At the HISS level, the (010) face of NdO$_{2}$ (C2/m) (4.0 Å thick film) shows an ionization potential of 5.89 eV.

At the HSEsol level, the (010) face of Cu$_{2}$HgSiSeTe$_{3}$ (Cm) (4.3 Å thick film) (remark: doubtful: the cells may differ in a second way, such as a distortion that only some of them made, so their differences needn't come from the stated change) shows an electron affinity of 4.35 eV.

At the r2SCAN level, Ga on the Zn site ($\mathrm{Ga_{Zn}}$) in BeZnTe$_{2}$ (I$\bar{4}$2d) (site fraction 1/8) shows a substitution energy of 1.35 eV.

According to r2SCAN, ordered MgIn$_{4.5}$Ga$_{0.5}$ (P4/mmm) has a density of states within about 0.4 eV of the Fermi level of 0.434 states/eV per atom.

At the rev-vdW-DF2 level, a 2D sheet of Zr$_{3}$S$_{2}$Se$_{4}$ shows an electron affinity of 5.38 eV.

According to PBEsol, the (100) face of RaSr$_{2}$F$_{6}$ (I4/mmm) (6.3 Å thick film) has a surface energy of 0.50 J/m².

According to MS1, Hf$_{4}$AlP (I422) has a density of states within about 0.2 eV of the Fermi level of 0.396 states/eV per atom.

At the r2SCAN+D3(BJ) level, a 2D sheet of Cu$_{2}$SnCl$_{6}$ (R3) (4-layer slab) shows a mean electron mass of 0.45 electron masses.